DFT results

| crystal | space group | system | theory | remark | result |
|---|---|---|---|---|---|
| Cd2HgS2Se | P3m1, No. 156 | - | PBE | - | lowest optical phonon at the zone centre (negative if imaginary) 27.61 cm⁻¹ |
| Cd3SSe2 (100) surface | I-4m2, No. 119 | 6.5 Å film | r²SCAN | - | mean distance to the nearest neighbour 2.558 Å; distance between the film's outermost nuclei 4.689 Å; shortest distance between two atoms 2.485 Å |
| Cs2Pd3S4 | Fmmm, No. 69 | - | PBEsol | - | mean electronic relative permittivity 6.469; long-wavelength refractive index (mean over directions) 2.543 |
| V2Al5 (100) surface | P4/mbm, No. 127 | 13.4 Å film | PBE | - | work function 4.16 eV |
| WTaSi4 | Cmmm | (100) surface, 6.9 Å film | LDA | doubtful: it includes the strain energy of another functional's geometry | surface energy 2.57 J/m² |
| CoNiSi4 | P4/mmm, No. 123 | neutral V(Si) center, 24-atom cell, from the pure elements | PBEsol | - | formation energy 2.44 eV |
| TiNbC2 | R-3m, No. 166 | B(C) center, 1 in 14 | WC | doubtful: it includes the strain energy of another functional's geometry | substitution energy 0.46 eV |
| CrSBr | Pmmn, No. 59 | two-dimensional (2D) nanosheet, 1 layer | LDA | - | ionization energy 5.99 eV |
| BiSc2InN4 | P4/mmm | neutral Bi vacancy, 32-atom cell, from the pure elements | SevenNet-0 (machine-learned potential) | - | formation energy -1.70 eV |
| AgNiCuAl | P4mm, No. 99 | - | PBE | - | density of states within about 0.2 eV of the Fermi level 0.385 states/eV per atom; mean Fermi velocity 6.922 10⁵ m/s |
| B6C3SeS2 | - | two-dimensional (2D) nanosheet | vdW-DF2 | doubtful | ionization energy 5.08 eV |
| MoAs2 (100) surface | C2/m, No. 12 | 7.9 Å film | r²SCAN | - | work function 4.59 eV |